Computed values

r2SCAN+rVV10 gives a gain peak (mostly the O-H stretch of hydrogen-bonded OH bonded to Si) in the infrared difference spectrum (after less before, reacting groups only, field normal to the surface, 20 cm-1 line width) of the step B-O-H* + HfCl4 → B-O-HfCl3* + HCl (earlier: BCl3 binds at O-H and loses Cl as HCl, then H2O replaces the grafted group's Cl with OH, releasing HCl (twice)) on SiO2(101) (α-cristobalite, 4.9 single silanols/nm²) (A_cell = 1.6 nm²) (remark: such values missed their lab check in r2SCAN+rVV10; the product may have lower forms) a harmonic frequency of 3373 cm^-1.
optB88-vdW//rev-vdW-DF2 gives H loss from AlH(CH3)2* to give Al(CH3)2* and H* on the Al-terminated (110) facet of Al3Ta already carrying 17.9 Ta adatoms per nm² (lateral cell area: 1.4 nm²) (remark: the same calculation in rev-vdW-DF2 missed its lab check on clean surfaces' barriers) an activation energy of the reverse reaction from the separately adsorbed products of 0.71 eV, an E_TS relative to the gas-phase reactant of -3.25 eV and an E_TS(covered) − E_TS(clean), both relative to the gas phase of -2.05 eV.
r2SCAN with half a core hole predicts that an O atom (neighbours In at 2.01 Å (which has 5 O), In at 2.08 Å (5 O), In at 2.09 Å (5 O); 2.44 Å from the defect) at an O vacancy (charge +2; the missing O was bonded to 3 In; nearest metals In at 2.1 Å, In at 2.2 Å, In at 2.4 Å, In at 2.8 Å and In at 3.3 Å) in amorphous In2O3 (1 eV broadening, energy scale calibrated to ZnO's measured peak) (remark: such values missed their lab check; a learned potential made the glass) has a photon energy at which the O K-edge absorption cross section first reaches 0.25 Mb of 530.96 eV, a center of gravity of the O K-edge absorption from 528 to 548 eV of 538.37 eV, a 1st peak energy in O K-XANES (of 5 peaks) of 532.8 eV, an O K-edge XAS peak position (peak 2 of 5) of 535.8 eV, a hν at O K-edge XAS peak 3 of 5 of 539.2 eV and a X-ray absorption peak energy E_p (O K edge, 4th of 5 peaks) of 541.2 eV.
harmonic transition-state theory on optB88-vdW//rev-vdW-DF2 gives the reaction RuCp2* + O* → Ru(cyclo[CCHCHCHCH])(Cp)* + OH* on Ru(0001) (remark: the same calculation in rev-vdW-DF2 missed its lab check on barriers; an adsorbate's ring lies on the surface, and has nearly left its metal) a log10 of the site-normalized backward rate constant in s⁻¹ at unit coverages, 300 °C of -8.9.
r2SCAN ΔSCF gives Si substituting for Y paired with Si substituting for Y (Si_Y–Si_Y) in cubic Y2O3 (charge +2, on the Y site with 6 O at 2.25 to 2.33 Å, atom: Si with 4 O at 1.66 to 1.69 Å, part of the defect) (remark: such values missed their lab check; the frozen core may make Si's shifts 10 to 20% too large) a Si 2p core-level binding energy shift relative to substitutional Si on the Y site in charge state +1 of 0.00 eV, a Si 2p BE shift due to initial-state effects, relative to the Si-on-Y defect at q = +1 of -0.02 eV and a Si 2p XPS shift due to final-state effects (referenced to silicon substituting for yttrium in the +1 charge state) of 0.02 eV.
hybrid DFT (HSE06) predicts that S substituting for O (S_O) in sapphire (Al2O3) (most stable geometry for each charge state) (remark: not checked against measurements) has a lowest eigenvalue of the elastic dipole tensor in charge state 0 (positive for lattice expansion) of 15.2 eV, a second-largest principal component of the elastic dipole tensor for charge state 0 (positive if the defect expands the lattice) of 21.2 eV and a largest principal value of the elastic dipole tensor in charge state 0 (positive for lattice expansion) of 29.8 eV.
DFT (r2SCAN) predicts that RuSi (space group Pm-3m) (fully relaxed (112)[-1-11] shear deformation) (remark: past the first instability in r2SCAN) has a true shear stress at a shear strain of 17.5% of 19.0 GPa, a true shear stress at a shear strain of 21% of 19.1 GPa, a true shear stress at a shear strain of 24.5% of 18.8 GPa and a true shear stress at a shear strain of 28% of 18.1 GPa.
DFT (r2SCAN) predicts that a Si vacancy with added 3 H near the interface of SiO2 on Si0.75Ge0.25(001) strained to Si (3.5 Å into the Si0.75Ge0.25 from interface 1) (remark: one site in one model; a nearby site is lower; a lower state of another sort isn't counted; not checked against measurements) has an E_bind(3 H) referenced to free atoms, positive for binding, q = +1 for both initial and final states of 9.24 eV and a binding energy relative to 3 atomic H (positive if bound), E_F = E_VBM + E_g of Si0.75Ge0.25 of 8.99 eV.
PBE0-D3(BJ)/SMD//B3LYP-D4 predicts that the aqueous oxidation of the Si-C bond of Si(OH)2F-CH3 (a cluster model of a low-k organosilicate) by H2SO5 (3 further explicit waters, etchant at 1 mol/L, its parts already together, an alternative to the lowest path found, multistep oxidation) (remark: this method missed its lab check) has a maximum Gibbs energy rise from the reactants or any minimum to a later transition state at 25 °C of 124.6 kJ/mol.
r2SCAN+rVV10 gives charge-compensated Lu-doped tetragonal Hf0.5Zr0.5O2 (P42/nmc) with Lu on 6.25% of cation sites and vacancies on 1.56% of O sites (in-plane lattice fixed to the polar phase's (001) plane at -2% biaxial strain, most stable orientation of this phase, one Hf15Zr15Lu2O63 special quasirandom structure) a mean bond distance of Lu to its bonded neighbours of 2.268 Å.
r2SCAN molecular dynamics gives the recoil ejection of TiO from the surface of O-modified TiN(100) (N → 2 O, 1.4 per nm²), initially bare (12.45 eV recoil along the outward surface normal applied to TiO as a unit, bridging ligands included, 4 Ti-N and 4 O-Ti surface bonds, Ti 2.24 Å beneath the topmost atom, 0.71 nm² supercell, T = 0 K, single MD trajectory) a TiO height at 8.82 fs relative to its initial position of 0.53 Å, a TiO height at 18.4 fs relative to its initial position of 1.04 Å, a TiO height at 29.06 fs relative to its initial position of 1.53 Å, a TiO height at 42.02 fs relative to its initial position of 2.00 Å, a TiO height at 60.04 fs relative to its initial position of 2.53 Å and a TiO height at 82.49 fs relative to its initial position of 3.04 Å.
hybrid DFT (HSE06) gives Pd substituting for Zn (Pd_Zn) in wurtzite ZnO (charge -1, spin 1/2, about Cs symmetry, nucleus: O with 3 Zn at 1.93 Å and 1 Pd at 2.31 Å, 2.31 Å from the atom with the most spin) a PAW-sphere p spin population of the atom of 0.056 electrons.
HISS predicts that Ti on Hf's site in HfZrO4 (space group Pc) (net spin 0 μB at charge 0 and 1 μB at charge -1) (remark: this method missed its lab check) has a (0/−1) thermodynamic transition level above the valence band edge of 3.89 eV and a (0/−1) thermodynamic transition level below the conduction band edge of 2.61 eV.
hybrid DFT (HSE06) gives Li substituting for Hf (Li_Hf) in t-HfO2 a nearest-neighbor Li-O distance (charge state -3) of 2.15 Å and an off-center displacement of Li (charge state -3) of 0.01 Å.
DFT (r2SCAN) predicts that H at an interstitial site paired with Si substituting for In (H_i–Si_In) in zinc-blende InP (space group F-43m) (charge 0, atom: Si with 1 H at 1.53 Å and 4 P at 2.30 to 2.82 Å, part of the defect) has a ground-state partial charge on silicon from Bader analysis of 1.94 e.
rev-vdW-DF2 gives a 5-atom Zn cluster on β-Si3N4(10-10) with 4.5 NH2 and 4.5 NH per nm² (lowest form found, unreacted with the surface) (remark: the same calculation in r2SCAN+rVV10 missed its lab check; may include a change of the surface itself) a detachment energy of one atom to an isolated adatom of 0.18 eV.